[r2SCAN meta-GGA] MgTiRh₄Zn₂ intermetallic (P4/mmm), P4/mmm site ordering, fraction of unlike pairs = 67%: computed energy gap = 0.00 eV